Computed values

According to ωB97X-D3(BJ), the post-reactive complex for WF₆ + Si(NH₂)₄ → W(NH₂)F₅ + SiF(NH₂)₃ (gas phase) (singlet; second reactant: a molecular model of an amino group; surface modeled: silicon nitride) has a d(W–F) for the bond broken by the reaction of 5.12 angstrom, a Mayer bond order for the tungsten–fluorine bond that undergoes cleavage in the reaction of 0.00, a d(Si–N) for the bond broken by the reaction of 3.55 angstrom, a Mayer bond order for the silicon–nitrogen bond that undergoes cleavage in the reaction of 0.00, a W-N internuclear distance for the bond formed in going from reactants to products of 1.90 angstrom and a MBO of the W–N bond that forms in the reaction of 1.45.

According to ωB97X-D3(BJ), gaseous WFCl5⁺ (doublet, cation of: pentachlorofluorotungsten) has an internuclear separation R(W–F) of 1.834 angstrom, a distance from the W centre to the nearest ligand Cl atom of 2.187 angstrom, a max. central atom-ligand distance d(W-Cl) of 2.406 angstrom, a min ∠Cl-W-Cl of 64 degrees, a max. bond angle Cl-W-Cl of 157 degrees and a smallest ∠(Cl–W–F) of 84 degrees.

According to PBE0-D3(BJ), gaseous WF6 has a central-atom-to-ligand W-F distance of 1.831 angstrom, an IAO partial charge of the central W atom of 2.49 e and a QTAIM charge on the central W of 3.57 e.

At the ωB97X-D3(BJ) level, gaseous WF2Cl2 (name: dichlorodifluorotungsten) shows a tungsten–fluorine distance (centre to ligand) of 1.864 angstrom, a tungsten–chlorine distance (centre to ligand) of 2.255 angstrom, an angle subtended at W by two Cl atoms of 102 degrees, a Cl–W–F angle of 110 degrees and an angle subtended at W by two F atoms of 114 degrees.